formula  space group  case  theory  remark  result
rhombohedral MnMoP3Ta  R3, no. 146  in the TaWMoP3 lattice  PBE  -  resistivity times mean free path, ρλ (mean over directions) 18.04 10⁻¹⁶ Ω m²; resistivity times mean free path, ρλ (in the basal plane) 19.91 10⁻¹⁶ Ω m²; resistivity times mean free path, ρλ (along c) 15.18 10⁻¹⁶ Ω m²
tetragonal CoHfNiSi2  I-4m2, no. 119  -  PBEsol  -  resistivity times mean free path, ρλ (mean over directions) 10.56 10⁻¹⁶ Ω m²; resistivity times mean free path, ρλ (in the basal plane) 13.32 10⁻¹⁶ Ω m²; resistivity times mean free path, ρλ (along c) 7.470 10⁻¹⁶ Ω m²
Nb2CN  P4/mmm  -  PBE  -  resistivity times mean free path, ρλ (mean over directions) 5.856 10⁻¹⁶ Ω m²; resistivity times mean free path, ρλ (in the basal plane) 5.926 10⁻¹⁶ Ω m²; resistivity times mean free path, ρλ (along c) 5.721 10⁻¹⁶ Ω m²; Poisson's ratio (Hill average) 0.257; longitudinal speed of sound in a polycrystal 8.241 km/s; transverse speed of sound in a polycrystal 4.714 km/s
CrZr2N3  I4/mmm  -  PBE  -  resistivity times mean free path, ρλ (mean over directions) 10.44 10⁻¹⁶ Ω m²; resistivity times mean free path, ρλ (in the basal plane) 8.158 10⁻¹⁶ Ω m²; resistivity times mean free path, ρλ (along c) 23.74 10⁻¹⁶ Ω m²
rhombohedral Co2IrNi  R-3m, no. 166  in the FeCo2Ni lattice  PBE  -  resistivity times mean free path, ρλ (mean over directions) 4.896 10⁻¹⁶ Ω m²; resistivity times mean free path, ρλ (in the basal plane) 4.514 10⁻¹⁶ Ω m²; resistivity times mean free path, ρλ (along c) 5.894 10⁻¹⁶ Ω m²
cubic CoFe3  Pm-3m, no. 221  in the Fe3Pt lattice  PBEsol  doubtful: the cells may be in different spin or electronic states, so their differences needn't come from the stated change  resistivity times mean free path, ρλ (mean over directions) 7.265 10⁻¹⁶ Ω m²
rhombohedral Se2V  R-3m, no. 166  -  PBE+D3(BJ)  -  resistivity times mean free path, ρλ (mean over directions) 16.81 10⁻¹⁶ Ω m²; resistivity times mean free path, ρλ (in the basal plane) 11.95 10⁻¹⁶ Ω m²; resistivity times mean free path, ρλ (along c) 89.76 10⁻¹⁶ Ω m²
L12 TiPd3  Pm-3m  -  PBE  -  resistivity times mean free path, ρλ (mean over directions) 31.49 10⁻¹⁶ Ω m²; Poisson's ratio (Hill average) 0.287; longitudinal speed of sound in a polycrystal 5.445 km/s; transverse speed of sound in a polycrystal 2.974 km/s; elastic Debye temperature 399.5 K
TiWPtAl  P4mm  -  PBEsol  doubtful  resistivity times mean free path, ρλ (mean over directions) 10.65 10⁻¹⁶ Ω m²; resistivity times mean free path, ρλ (along c) 24.29 10⁻¹⁶ Ω m²
trigonal N2TaZr  P-3m1, no. 164  -  PBEsol  -  resistivity times mean free path, ρλ (mean over directions) 9.795 10⁻¹⁶ Ω m²; resistivity times mean free path, ρλ (in the basal plane) 7.890 10⁻¹⁶ Ω m²; Poisson's ratio (Hill average) 0.224; longitudinal speed of sound in a polycrystal 7.097 km/s; transverse speed of sound in a polycrystal 4.233 km/s; elastic Debye temperature 620.0 K